Simulation summary

Compound & Symmetry & Functional & Remark & net magnetization [μB/atom] \\
\hline
Ba2OBr2 & P-3m1 & optB86b-vdW & - & 0.0 \\
LiYCu2Al2 & Cmmm & r2SCAN & - & 0.0 \\
Li3F2 & P-3m1, No. 164 & PBE & - & 0.0 \\
Cd2HgLi3Sb3 & I-4m2, No. 119 & r2SCAN & - & 0.0 \\
PbNa2Cl6 & P312, No. 149 & r2SCAN+rVV10 & - & 0.0 \\
Cs3Mn2GeCl9 & P63/mmc & r2SCAN+rVV10 & - & 0.0 \\
NbCa2O3N & Pca21, No. 29 & r2SCAN & - & 0.0 \\
AuTl & Fm-3m & r2SCAN+rVV10 & - & 0.0 \\
LaIn3O6 & R-3 & HSE06 & - & 0.0 \\
HgAg2I4 & P-42m, No. 111 & r2SCAN & - & 0.0 \\
CuSrSF & Cmme, No. 67 & r2SCAN & - & 0.0 \\
ZnBaSiO4 & I-4, No. 82 & r2SCAN & - & 0.0 \\
KBi & P21/c & r2SCAN+rVV10 & - & 0.0 \\
CaSmNiO4 & I4mm & r2SCAN & 4f moments left out; the magnetic order is undecided & 0.1 \\
GeSbAs & Pnma, No. 62 & r2SCAN & - & 0.0 \\
RuNiNa2As2 & P-4m2, No. 115 & r2SCAN & the magnetic order is undecided & 0.1 \\
AlI2Br & C2/m, No. 12 & r2SCAN+rVV10 & - & 0.0 \\
CaLaO4B & P-62m, No. 189 & r2SCAN & - & 0.0 \\
Ga2Si2O7 & P-1 & r2SCAN & - & 0.0 \\
PrPd2Ag7 & P4/mmm & r2SCAN & 4f moments left out & 0.0 \\
beta-TeI & C2/m, No. 12 & optB86b-vdW & - & 0.0 \\
Nb3Te4 & Pm-3m, No. 221 & PBEsol & - & 0.0 \\
BaLiP & P4/nmm, No. 129 & r2SCAN+rVV10 & - & 0.0 \\
Cd2Ta2O7 & Fd-3m & r2SCAN & - & 0.0 \\
InNaS2 & Pmc21, No. 26 & HSE06+D3 & - & 0.0 \\
Hf2SeBr5 & Cm, No. 8 & rev-vdW-DF2 & - & 0.1 \\
β-KTe & - & r2SCAN+rVV10 & - & 0.0 \\
zincblende SnSb & - & r2SCAN+rVV10 & - & 0.0 \\
Hg3Li & Fm-3m, No. 225 & r2SCAN & - & 0.0 \\
Pb2Bi2SiO4(PO4)2 & I212121 & r2SCAN+rVV10 & - & 0.0 \\
B2O3 & P32, No. 145 & PBEsol & - & 0.0 \\
MgZn12 & P6/mmm & r2SCAN & - & 0.0 \\